| formula | symmetry | method | remark | ω_max(Γ) [cm^-1] |
|---|---|---|---|---|
| VTa2Mo | P4/mmm | PET-MAD-S 1.6 (machine-learned potential) | without LO-TO splitting | 254 |
| monoclinic CoSnSi | P2₁/m, no. 11 | r²SCAN | without LO-TO splitting | 417 |
| tetragonal Ag₂MnPbTe₄ | I-42m, no. 121 | r²SCAN | without LO-TO splitting | 203 |
| orthorhombic HfSn₃O₈ | Pmmm, no. 47 | GGA-PBEsol | without LO-TO splitting | 758 |